Calculated properties

Crystal  Symmetry  Method  Result
CaAu2GeS4  No. 23  r2SCAN+rVV10  quadrupole coupling size (Ge) 2.68 MHz; highest NQR line (Ge) 0.417 MHz; field gradient Vzz (S) -12.6 ×10²¹ V/m²; field gradient's asymmetry (S) 0.91; quadrupole coupling size (S) 21.1 MHz; highest NQR line (S) 11.9 MHz
Ta3RhAl2C  No. 227  r2SCAN  mean Bader basin volume (Ta) 14.9 Å³; mean Bader basin volume (Rh) 27.3 Å³; mean Bader basin volume (Al) 8.2 Å³; mean Bader basin volume (C) 11.4 Å³
NbVGaC  No. 187  r2SCAN  resistivity times mean free path along worst axis 50.0 ×10⁻¹⁶ Ω m²
Cs2Pd3Te4  No. 69  r2SCAN+rVV10  mean Bader charge (Cs) 0.77 e; mean Bader charge (Pd) -0.20 e; mean Bader charge (Te) -0.24 e
SrCu3Hf4O12  Im-3  r2SCAN  electron density of states mass 12 m_e; effective density of conduction states at 300 K 1e+21 per cm³; distance to the next conduction band of its spin 0.00 eV; hole mass 3.6 m_e; hole density of states mass 7.3 m_e; effective density of valence states at 300 K 5e+20 per cm³
Tl2Ce2TiS6  No. 12  HSE06  calculated least direct gap 1.77 eV
Hf3Au4Al2  C2/m  r2SCAN  permittivity at 633 nm (ε1) -0.94; permittivity at 633 nm (ε2) 20
FeAl5  No. 51  r2SCAN  nearest neighbours (Fe–Al) 2.43 Å
Sc2MgHg  No. 225  r2SCAN  states at the Fermi level 0.71 per eV per atom
Cs3YF6  No. 14  r2SCAN  electron effective mass 0.50 m_e
Y4GaTe2Se  No. 10  r2SCAN+rVV10  reflectance (450 nm) 28 %; reflectance (550 nm) 30 %; reflectance (633 nm) 34 %; reflectance (650 nm) 35 %
VMnRh2  No. 123  r2SCAN  interband ε2 (0.5 eV) 52; interband ε2 (0.75 eV) 37; interband ε2 (1 eV) 29; interband ε2 (1.25 eV) 36; interband ε2 (1.5 eV) 40; interband ε2 (2 eV) 33